Calculated properties

Crystal, Space group, Method, Formation energy [eV/atom]
CsAl3Se8O21, #190, r2SCAN meta-GGA, -1.45
PtRbF6, #2, r2SCAN meta-GGA, -1.94
ZnPdRhTi, #216, r2SCAN meta-GGA, -0.69
RuSmGe, #129, r2SCAN meta-GGA, -0.75